Simulation summary

We ran a photodiode's simulation (drift-diffusion, with HSE06's gap and AMSET on r2SCAN's bands) on triclinic CuAu₇(SeO₃)₈ [P1̄] (wavelength: 1310, thickness: 1000, diameter: 30, bias: 2, gap: HSE06, bands: semilocal) and found that its photodiode cut-off frequency is 0.31 GHz, its QE (λ = 1310 nm) is 100 %, its product of 3 dB bandwidth and QE is 0.31 GHz and its photodiode saturation current density is 20.6 A/cm².